Calculated properties

RPA@r2SCAN gives rhombohedral Hf4TeS3H4Br4 in R3m an energy of mixing from HfSHBr and HfTeHBr in the R3m structure of 2.766 meV/atom.